First-principles data

When vacant O site near the boundary between non-crystalline SiO2 and non-crystalline InGaZnO4 (1.3 Å into the amorphous InGaZnO4 from interface 1, total charge +1, reaction: H in the O vacancy → the vacancy + H on a nearby anion) is calculated with HSE06 hybrid DFT (remark: one path at one site in one model; not checked against measurements), the E_a,fwd is 1.52 eV.
We ran HISS on a Si dangling bond bonded to two C atoms and one N atom near the interface between nitrided SiO2 and 4H-SiC(11-20) (0.6 Å into the 4H-SiC from interface 1, total charge 0, reaction: Si-H + HCl → Si-Cl + H2) (remark: one path at one site in one model; not checked against measurements) and found that its E_a,fwd is 0.87 eV, its energy of the transition state relative to the final state is 1.84 eV and its reaction energy, ΔE is -0.97 eV.
When a near-interface Si dangling bond with two Si and one O back-bonds at SiO2 on Si-strained Si0.75Ge0.25(001) (0.7 Å into the Si0.75Ge0.25 from interface 2, total charge 0, reaction: Si-H → bare Si + H on a nearby anion) is calculated with HSE06 hybrid DFT (remark: one path at one site in one model; this method missed its lab check), the E_a,fwd is 3.23 eV, the energy of the transition state relative to the final state is 0.70 eV and the reaction energy, ΔE is 2.53 eV.
When a regular Si-O bond near the interface of SiO2 on Si(001) (0.7 Å into the amorphous SiO2 from interface 1, total charge 0, reaction: among the atoms of Si-O + H2, a step that breaks H-H and forms Si-H and O-H) is calculated with r²SCAN+rVV10 (remark: one path at one site in one model; a more direct path may be much lower; not checked against measurements), the E_a,fwd is 2.28 eV and the energy of the transition state relative to the final state is 0.58 eV.